First-principles data

We ran PBEsol on M'-ErTaO4 and found that its mean bond length between the Er site and its 6 nearest neighbours is 2.293 Å.